DFT results

Q: What does r²SCAN give for MgHf6Zr (Amm2, no. 38)?
A: The shortest Hf–Hf distance is 3.11 Å, the Mg–Hf nearest-neighbor distance is 3.12 Å and the Mg–Zr nearest-neighbor distance is 3.13 Å.

Q: What does r²SCAN give for LaYAlGe (Amm2)?
A: The reflectivity at 450 nm is 47 %, the reflectivity at 550 nm is 44 %, the reflectivity at 633 nm is 45 % and the reflectivity at 650 nm is 46 %.